First-principles data

According to DFT (r2SCAN), Sc6ZnSb2 [P-62m] has a per-atom electron population of the occupied Sb(5p) states of 4.1 and an occupied Sb 5p band centre relative to E<sub>F</sub> of -3.44 eV.